First-principles data

DFT (r2SCAN) gives GeLa4Pd (Pmmn) an avg. Bader vol. (La) of 25.9 Å³, an avg. Bader vol. (Pd) of 33.3 Å³ and an avg. Bader vol. (Ge) of 31.7 Å³.